At the LDA level, K4Cu4SeS3 (space group Imm2) (remark: doubtful: it includes the strain energy of another functional's geometry) shows a formation enthalpy of -0.75 eV per atom.
According to OFR2, cobalt disilicide (space group I4/mcm, no. 140) has a formation enthalpy of -0.30 eV per atom. When CoSi2 (Fm-3m) is measured, the formation enthalpy is -0.356 eV/atom (298 K).
At the r²SCAN level, In2GaAlSb2P2 (space group P1) shows a formation enthalpy of -0.34 eV per atom.
According to r2SCAN+D3(BJ)-ATM, Ag2Cl6NaSc (space group R-3, no. 148) has a formation enthalpy of -1.69 eV per atom.
At the HSE06 level, Si3P4 (space group Fd-3m) shows a formation enthalpy of 0.00 eV per atom.
According to PBEsol, Eu3Sn2Se2Te3 (space group R3m) has a formation enthalpy of -1.24 eV per atom.
At the LDA level, Mn5Fe (space group Cmmm) (remark: doubtful: it includes the strain energy of another functional's geometry) shows a formation enthalpy of 0.00 eV per atom.
At the MACE-MPA-0 (machine-learned potential) level, ScInZr2O4 (space group Cmmm) shows a formation enthalpy of -2.34 eV per atom.
According to r²SCAN, GeO6PbSc2 (space group R3, no. 146) has a formation enthalpy of -2.62 eV per atom.
According to RPA@r2SCAN, Mg2TiGeO6 (space group C2/m) has a formation enthalpy of -2.68 eV per atom.
According to PET-OMAD-S (machine-learned potential), Al2AsBi (space group I-42d, no. 122) has a formation enthalpy of -0.13 eV per atom.
At the HSE06 level, C2CuNa (space group P4/mmm, no. 123) shows a formation enthalpy of 0.29 eV per atom.